| formula | symmetry | system | method | result |
|---|---|---|---|---|
| Ag2Cu3Al5 intermetallic | Cm, #8 | substitutional Pt on the Ag site (12-fold site), 25% Pt | r2SCAN | cell parameter a 12.36 angstrom; b-axis lattice constant 4.151 angstrom; cell length c 7.142 angstrom; mean dopant-site bond length (CN = 12) 2.733 angstrom; volume change per atom -1.210 % |
| Sc3MgO (scandium magnesium oxide) | Pm-3m, #221 | - | r2SCAN | cell parameter a 4.479 angstrom; ρ 3.237 g/cc; mean nearest-neighbour distance 2.425 angstrom; average distance d_avg from Mg to the 12 nearest atoms 3.167 angstrom |